- HfNa$_2$BaSe$_3$S [No. 8]: hybrid DFT (HSE06) electron effective mass 0.93 m_e
- calcium magnesium bismuth iodide CaMgBiI [No. 166]: r²SCAN+D3(BJ) formation enthalpy -1.22 eV/atom
- ZnPbSSe [No. 186]: DFT-PBEsol (remark: without LO-TO splitting) highest phonon wavenumber at q = 0 (without LO–TO splitting) 304 cm-1
- Au-Ag-Al compound Au$_2$AgAl [No. 123]: PBEsol+SOC electronic density of states near the Fermi level (within about 0.2 eV) 0.271 states/eV per atom
- Pt$_2$TiS$_2$Se$_4$ [No. 8]: r²SCAN+D3(BJ) lowest zone-center optical phonon frequency (negative if imaginary) 52.11 cm-1
- strontium copper nitride SrCuN [No. 131]: DFT (r2SCAN) (remark: without LO-TO splitting) highest phonon wavenumber at q = 0 (without LO–TO splitting) 630 cm-1
- Al$_2$STe$_2$ [No. 44]: MACE-MPA-0 (machine-learned potential) mean atomic volume 30.5 Å³/atom
- aluminum tantalum carbide Al$_2$TaC$_3$ [No. 164]: DFT-PBEsol (remark: without LO-TO splitting) highest phonon wavenumber at q = 0 (without LO–TO splitting) 667 cm-1
- 4H-Ag [No. 194], -1.2% uniaxial strain along [11-20]: HISS electronic density of states near the Fermi level (within about 0.2 eV) 0.231 states/eV per atom, mean Fermi velocity ⟨v$_F$⟩ 15.42 10⁵ m/s, axial stress under uniaxial loading (tensile positive) -0.862 GPa
- Zr2CAs [P63/mmc]: rev-vdW-DF2 formation enthalpy -1.08 eV/atom
- Ta4NbVC3 [P3m1]: DFT (r2SCAN) formation enthalpy -0.66 eV/atom
- ScSb$_2$SeS$_3$Br [No. 8]: DFT-PBEsol formation enthalpy -0.89 eV/atom
- RbReCl6 [R-3], on the lattice of CsReCl6: DFT (r2SCAN) ⟨d$_{NN}$⟩ 2.487 angstrom, average of the 12 shortest interatomic distances from the Rb site 3.660 angstrom
- NbRuZn2 [P4/mmm]: hybrid DFT (HSE06) calculated E$_g$ 0.00 eV
- TiHfGe$_2$O$_8$ [No. 82], at 4 GPa: DFT (LDA) mean atomic volume 9.5 Å³/atom
- BiSbV$_2$O$_8$ [No. 3]: DFT-PBEsol mean atomic volume 15.7 Å³/atom